Computed values

gaseous AlH2(NHMe) was studied in PBE0-D3(BJ), where its Al-H bond length (central atom to ligand) equals 1.582 Å, its Al-N bond length (central atom to ligand) equals 1.767 Å, its IAO charge on the central Al equals 0.84 e and its Bader charge of the central Al atom equals 2.28 e.

the transition state of the gas-phase ligand exchange SiH3N(CH3)2 + Al(N(CH3)2)3 → SiH2(N(CH3)2)2 + AlH(N(CH3)2)2 (singlet-state reaction) was studied in ωB97X-D3(BJ), where its Al···H separation in the nascent bond equals 1.72 Å and its Mayer bond order of the forming Al-H bond equals 0.54.

Within ωB97X-D3(BJ), gaseous AlH2⁺ (singlet, cation of: aluminium dihydride) is found to have a distance from central Al to ligand H of 1.548 Å and a bond angle ∠(H–Al–H) of 180 °.

Within ωB97X-D3(BJ), gaseous AlHF (name: fluorohydridoaluminium) is found to have an internuclear separation R(Al–H) of 1.603 Å, an internuclear separation R(Al–F) of 1.662 Å and an angle between the Al–F and Al–H bonds of 115 °.

gaseous AlH3(CO) (name: carbonyltrihydridoaluminium) was studied in ωB97X-D3(BJ), where its distance from central Al to ligand H equals 1.589 Å, its internuclear separation R(Al–C) equals 2.218 Å, its angle between the Al–C and Al–H bonds equals 95 ° and its bond angle ∠(H–Al–H) equals 119 °.

gaseous AlH2(SH) was studied in PBE0-D3(BJ), where its Al-H bond length (central atom to ligand) equals 1.579 Å, its Al-S bond length (central atom to ligand) equals 2.181 Å, its IAO charge on the central Al equals 0.71 e and its Bader charge of the central Al atom equals 2.23 e.

gaseous AlH2(hmds) (hmds: bis(trimethylsilyl)amido) was studied in PBE0-D3(BJ), where its Al-H bond length (central atom to ligand) equals 1.582 Å, its Al-N bond length (central atom to ligand) equals 1.791 Å, its IAO charge on the central Al equals 0.85 e and its Bader charge of the central Al atom equals 2.29 e.

Within ωB97X-D3(BJ), the AlH(CH3)2···OH pre-reaction complex for gas-phase abstraction leading to Al(CH3)2 + H2O (doublet state) is found to have an Al-H bond length (bond that breaks during the reaction) of 1.60 Å, a MBO(Al–H) for the bond broken during the reaction of 0.94, an O-H bond distance (bond that forms during the reaction) of 2.84 Å and an O-H Mayer bond order (bond formed by the reaction) of 0.00.